First-principles data

DFT (PBEsol) gives Sc3CoGa3Ge2 (P-62m) an E_f of -0.74 eV per atom.
DFT (r2SCAN) predicts that hexagonal Zn3FeZr2 (P6_3/mmc) (remark: doubtful) has an E_f of -0.25 eV per atom.
DFT (r2SCAN) gives CaAg6Sn2 (P4/mmm) an E_f of -0.14 eV per atom.
DFT (r2SCAN) predicts that tetragonal Ga2Co (P4/mmm) has an E_f of -0.23 eV per atom.
DFT (LDA) predicts that monoclinic silver antimony disulfide (C2/c) (started as C2) has an E_f of -0.26 eV per atom. In experiments on AgSbS2 (phase not stated), the formation enthalpy is -103 kJ/mol, or -0.267 eV/atom (298 K, EMF).
PET-OMat-S (machine-learned potential) predicts that cubic CuCo4Ta (F-43m) has an E_f of -0.08 eV per atom.
DFT (PBEsol) gives tetragonal Au3MnTi4 (P4/mmm) an E_f of -0.41 eV per atom.
hybrid DFT (HSE06) predicts that tetragonal FeCuSb (P4/nmm) (remark: doubtful: it includes the strain energy of another functional's geometry) has an E_f of -0.01 eV per atom.
N12 gives tetragonal PdPt4FeP (P4/mmm) (remark: doubtful: it includes the strain energy of another functional's geometry) an E_f of -0.33 eV per atom.
DFT (PBEsol) gives trigonal Zn2Be4Se5Te (P3m1) an E_f of -0.64 eV per atom.
DFT (PBEsol) gives trigonal ScLuTe2 (P-3m1) an E_f of -1.19 eV per atom.
r²SCAN+D3(BJ) predicts that trigonal Mo2TiS4Te2 (P3m1) has an E_f of -0.86 eV per atom.